r2SCAN+U predicts that KNiO4Ru [P-1] (remark: the magnetic order is undecided) has a μ0M of 0.12 T and a min(E_non-FM) − EFM of -94 meV per magnetic atom.
r2SCAN+U predicts that GdO6Ra2W [I4/mmm] has a μ0M of 0.00 T and a min(E_non-FM) − EFM of -6 meV per magnetic atom.
r2SCAN+U predicts that Co3Mn7O16 [Pm] (remark: the magnetic order is undecided) has a μ0M of 0.00 T and a min(E_non-FM) − EFM of -32 meV per magnetic atom.
r2SCAN predicts that Heusler MnRh2Sn has a μ0M of 0.96 T and an absolute spin polarisation at the Fermi level of 64 %. When it is measured, the saturation moment per atom is 0.775 μB (L21, spontaneous magnetisation at 4.2 or 5 K).